DFT results

orthorhombic LiBiTi$_2$O$_6$ in Pmm2 | DFT-PBEsol | static dielectric constant κ: 25.2
tetragonal KHCl$_2$ in I4/mcm | r2SCAN+D3(BJ) | static dielectric constant κ: 7.9
RbK2Cu3AsP in R3m | r2SCAN+D4 | static dielectric constant κ: 10.3
MgCdSSe in P3m1, +2% biaxial strain in the (0001) plane | DFT-r2SCAN | static dielectric constant κ: 8.1